Calculated properties

r2SCAN meta-GGA predicts that a (001) slab of Co-Ni-Be compound CoNiBe₂ (Pmc2₁) has a surface energy per unit area of 2.5 J m-2. derived from displacements and Berry phases for the dielectric response (r2SCAN+U) gives LaVO3 (Pnma) an average frequency ω_avg of the polar lattice vibrations of 196 cm^-1. r2SCAN+rVV10 gives MoAs₂Te₂ (P3m1) a volumetric mass density of 6.42 g/cm^3, a formation energy ΔE_cp relative to the most competing phases of 13 meV per atom and a cohesion energy of 3.58 eV atom⁻¹. r2SCAN meta-GGA predicts that Co4Be17Al3 (I-42m) has a bulk elastic modulus of 159 GPa. r2SCAN meta-GGA predicts that barium sulfide (BaS₈) (C2) has an enthalpy of formation of -0.5 eV atom⁻¹. r2SCAN+rVV10 gives lanthanum aluminum oxide (La₃Al₂O₇) (I4/mmm) a minimum plasma frequency over polarization directions of 0.51 eV, a principal plasma energy ratio ħω_p,mid/ħω_p,max of 1, a solar absorptance α_s (flat surface) of 81 %, a light transmittance τ_v of a layer of thickness 10 nm under daylight illumination of 84 %, a −ε_1/ε_2 at 633 nm of 0.00 and a 633 nm reflectivity of 13 %. r2SCAN meta-GGA gives the (111) surface of CaTe2 (Pnnm) a surface energy per unit area of 0.4 J m-2. r2SCAN meta-GGA predicts that a (210) slab of Li-Nb-Ir compound LiNb₆Ir (Pm3̄) has an electron work function of 4.0 eV. HSE06 hybrid DFT predicts that PbLaSn₂SiP₃S₁₂ (P1) has a theoretical minimum direct band gap of 2.69 eV and a theoretical band gap including spin-orbit coupling of 2.49 eV. r2SCAN+D4 predicts that copper gallium fluoride (CuGaF₄) (P2₁/c) has a bulk elastic modulus of 30 GPa. phonons at Γ and the response to a field (r2SCAN+rVV10) gives La3Cu3Bi2Sb2 (I213) (temperature: 300, bands: hse06, carriers: holes, doping: 19) an AMSET input static dielectric constant ε_0 of 28.8 and an effective POP energy of 16 meV. DFT (PBEsol) predicts that barium mercury sulfide (BaHgS₂) (C2/m) has a theoretical bandgap energy of 2.0 eV. r2SCAN+rVV10 gives CsRbTlAsTe₃ (210) (P2₁3) a surface energy per unit area of 0.3 J m-2. r2SCAN meta-GGA predicts that titanium tantalum carbide (Ti₅Ta₇C₈) (R3m) has a mean atomic volume of 12 Å3/atom. r2SCAN+rVV10 predicts that ReB2-type ruthenium diboride (101̄0) (P6₃/mmc) has a surface energy per unit area of 2.7 J m-2. r2SCANh gives CdGaAlSiAs4 (P-421m) an electronic contribution to the dielectric constant of 9.90, a min. optical phonon freq. (Γ point) of 56 cm^-1 and a highest Γ-point phonon frequency including LO–TO splitting of 412 cm^-1. DFT (PBEsol) predicts that rhodium copper silicide (RhCuSi) (Pnma) has a theoretical bandgap energy of 0.0 eV. HSE06 hybrid DFT predicts that sodium copper vanadium oxide (Na₂CuVO₄) (Pmn2₁) has a theoretical minimum direct band gap of 3.45 eV, a volumetric mass density of 3.43 g/cm^3 and a formation energy ΔE_cp relative to the most competing phases of 48 meV per atom. r2SCAN meta-GGA predicts that Pb₃LaTiNb₃O₁₄ (P1) has a shear elastic modulus of 44 GPa and a Young modulus of 119 GPa. r2SCAN meta-GGA gives BeScAlSnO₆ (Pna2₁) an enthalpy of formation of -2.8 eV atom⁻¹. HSE06 hybrid DFT gives Na2MgNb4O8 (R-3m) a mean atomic volume of 11 Å3/atom. r2SCAN+rVV10 predicts that a (100) slab of zinc cobalt selenide (ZnCo₂Se₄) (Fd3̄m) (no spin) (remark: may be polar) has a surface energy per unit area of 0.9 J m-2. r2SCAN meta-GGA gives zincblende boron antimonide a theoretical Kane parameter E_p for the transition across the lowest direct bandgap of 13.96 eV. r2SCAN meta-GGA predicts that Nb₂CN (P6₃/mmc) has a bulk elastic modulus of 305 GPa.